crystal, space group, theory, result
Ce3LiNa2S6, "C2/m, #12", DFT (PBEsol), highest zone-center phonon frequency of the computed cell 251.9 cm⁻¹; maximum local spin moment 0.875 μB; excess enthalpy over a mechanical mixture of R-3m NaCeS2 and R-3m LiCeS2 8.617 meV/atom
Co2FeGe, "P4/mmm, #123", MACE-MPA-0 (machine-learned potential), highest zone-center phonon frequency of the computed cell 275.1 cm⁻¹
rock-salt calcium selenide, -, optB88-vdW, highest zone-center phonon frequency of the computed cell 195.4 cm⁻¹
BiTi2NaO6, "R3, #146", DFT (PBEsol), highest zone-center phonon frequency of the computed cell 799.5 cm⁻¹